## ZrTi2VSi4 [Pmmm]
MS2 results
N(E) within ~0.4 eV of E_F: 0.542 states/eV per atom

## Ta2MoC3 [C2/m]
r²SCAN+rVV10 results
N(E) within ~0.4 eV of E_F: 0.384 states/eV per atom

## NbSe2 [P6_3/mmc], neutral native Nb interstitial, 36-atom host supercell
GFN1-xTB (tight binding) results
N(E) within ~0.4 eV of E_F: 1.000 states/eV per atom

## CuPt-ordered In2AsSb, Si-for-Sb substitution, 1 out of 7
DFT-PBEsol results
N(E) within ~0.4 eV of E_F: 0.141 states/eV per atom

## W7Ta [P-4m2]
DFT-PBEsol results
N(E) within ~0.4 eV of E_F: 0.472 states/eV per atom

## AgCuAs2Te2 [Pmn2_1], Br-for-Te substitution (next to 3 Ag and 1 As), 1 out of 8
rSCAN results
N(E) within ~0.4 eV of E_F: 0.282 states/eV per atom

## SiRu [P4/mmm], under -0.8% of biaxial strain in the (001) plane
DFT-PBE results
N(E) within ~0.4 eV of E_F: 0.142 states/eV per atom

## NbMoSe4 [P-6m2], W substituting for Mo, 1 in 4
PBE+D3(BJ) results
N(E) within ~0.4 eV of E_F: 0.396 states/eV per atom